GGA-PBEsol predicts that CuBS2 (I-42d, tetragonal) (+0.8% equibiaxial strain in (100)) has a mean electron effective mass of 0.44 m_e.

HISS+SOC predicts that PbCd3S2Te2 (R3m, rhombohedral) (remark: doubtful) has a mean electron effective mass of 0.25 m_e.

r²SCAN predicts that In4Ga3BN8 (P3m1, trigonal) has a mean electron effective mass of 0.10 m_e.

TASK gives C8H18N2Te4 (C2/m, monoclinic) a mean electron effective mass of 1.42 m_e.